According to hybrid DFT (HSE06), Zr_La in LaY2AlC (P2/m, monoclinic) (substitution level 1/6) has a near-Fermi-level density of states (DOS, window half-width ≈ 0.4 eV) of 0.247 states/eV per atom.
According to mBEEF, Sn3Ge3Si (Cm, monoclinic) has a near-Fermi-level density of states (DOS, window half-width ≈ 0.4 eV) of 0.043 states/eV per atom.
At the HSE12s level, a neutral Cu vacancy in SrPd3CuB (P6/mmm) (36-atom cell) shows a near-Fermi-level density of states (DOS, window half-width ≈ 0.4 eV) of 0.252 states/eV per atom.
According to r2SCAN+SOC, Nb3GaN (Cmcm, orthorhombic) (remark: doubtful: it includes the strain energy of another functional's geometry) has a ΔHf of -0.81 eV per atom.
According to DFT-PBEsol, the (110) surface of FeSi2 (Fm-3m) (9.4 Å film) has a near-Fermi-level density of states (DOS, window half-width ≈ 0.2 eV) of 0.740 states/eV per atom.
At the PET-MAD-S 1.6 (machine-learned potential) level, Cs2K2Zn4SbP3 (Cm) shows a volume of 27.9 A^3/atom.
At the hybrid DFT (HSE06) level, the Cd2Hg3S2Te3 (11-20) surface (R3m, rhombohedral) (slab thickness = 6.6 Å) shows a calculated Eg^dir of 1.710 eV.
At the hybrid DFT (HSE06) level, the ZrCr6Ge6 (10-11) surface (P6/mmm, hexagonal) (slab thickness = 3.8 Å) (remark: doubtful: it includes the strain energy of another functional's geometry) shows a surface formation energy of 1.68 J m-2.
In experiments on Bi2GeO5 (orthorhombic, Cmc21), the optical gap is 3.35 eV (powder, nanostructure, from absorption edge near 370 nm, nanosheet microflowers, UV-vis diffuse reflectance). At the AM05 level, Cl_O (site 3 of 4) in Bi2GeO5 (Cm, monoclinic) (substitution level 1/20) shows a calculated largest energy gap near the Fermi level of 1.935 eV and a calculated energy of the lowest unoccupied state relative to the highest occupied state of 0.000 eV.
According to DFT-PBEsol, Cs8Ag3AuBi4 (C2/m, monoclinic) has a ΔHf of -0.35 eV per atom.
At the DFT-PBEsol level, the Ti2TaRu6Al3 (10-10) surface (P-3m1, trigonal) (slab thickness = 3.7 Å) shows a near-Fermi-level density of states (DOS, window half-width ≈ 0.2 eV) of 1.015 states/eV per atom.
At the r2SCAN+SOC level, niobium-site vanadium (site 3 of 6) in Nb14WPt (Cmmm, orthorhombic) (substitution level 1/28) (remark: doubtful: it includes the strain energy of another functional's geometry) shows an energy of substitution of 0.30 eV.